Calculated properties

At the BEEF-vdW level, BiSe3Te [P2_1/m] (pressurized to 2 GPa) shows a density of states within about 0.2 eV of the Fermi level of 0.367 states/eV per atom.
At the HSE06+D3 level, C4H4O2 [P2_1] (+1% biaxial strain parallel to (001)) shows a theoretical smallest direct gap of 5.046 eV, an energy relative to the unstrained cell of -0.050 meV/atom and a mean in-plane stress, positive in tension of 0.128 GPa.
At the r2SCAN level, Cd5Pd4 [C2/m] shows a reflectance at 589 nm of 64.21 %, a refractive index at 589 nm of 1.273, an extinction coefficient at 589 nm of 3.010, a refractive index at 193 nm of 1.059 and an extinction coefficient at 193 nm of 1.587.
According to SCAN+rVV10, N2OZr2 [I4/mmm] (+2% biaxial strain parallel to (100)) has a volume of 17.9 Å³/atom.
According to EAM (force field), ZrCo5 [Cmmm] has an elastic Debye temperature of 370.1 K.
At the vdW-DF-cx level, Fe4Ir3Ni [I4/mmm] (remark: not the ground state) shows a theoretical band gap of 0.00 eV.
According to PBEsol, AuPPt5 [P4/mmm] has an elastic constant C33 of 341.0 GPa, an elastic constant C44 of 48.34 GPa, a Poisson's ratio (Hill average) of 0.388, a longitudinal speed of sound in a polycrystal of 4.188 km/s, a transverse speed of sound in a polycrystal of 1.792 km/s and an elastic Debye temperature of 242.8 K.
At the r2SCAN level, Zr3TiSe4 [Fdd2] (-2.4% biaxial strain in the (100) plane, other dimensions held) shows a density of states within about 0.4 eV of the Fermi level of 0.443 states/eV per atom, an energy relative to the unstrained cell of 22.07 meV/atom and a mean in-plane stress, positive in tension of -7.944 GPa.
At the HSE06 level, NbPt4S6Se4 [P3m1] shows a theoretical band gap of 0.00 eV.
According to HSE06, Cr2Ga2S5Se [Cm] (FM ordering) (remark: doubtful: it includes the strain energy of another functional's geometry) has an energy of formation of -0.88 eV/atom.
According to BEEF-vdW, AsGa6NP4 [P3m1] has a bulk modulus of 76 GPa.
According to r2SCAN, C3In2Ta5 [R-3m] has an energy of formation of -0.54 eV/atom.
At the HSE06 level, Hg2Mg2SSe3 [P3m1] shows a theoretical band gap of 1.25 eV.
At the r2SCAN level, GePtW [Pnma] (remark: doubtful: the cell's symmetry or starting geometry may have kept it from a lower structure) shows a density of states within about 0.4 eV of the Fermi level of 0.568 states/eV per atom, a shear modulus (Hill average) of 69.27 GPa and a Young's modulus (Hill average) of 189.8 GPa.
At the PET-OMat-S (machine-learned potential) level, FePd3 [P6_3/mmc] shows an elastic constant C44 of 27.45 GPa, a Poisson's ratio (Hill average) of 0.368, a longitudinal speed of sound in a polycrystal of 4.377 km/s, a transverse speed of sound in a polycrystal of 1.998 km/s and an elastic Debye temperature of 273.7 K.
According to PET-OMat-S (machine-learned potential), Ta3Nb2CrC6 [P3m1] has a volume of 10.9 Å³/atom.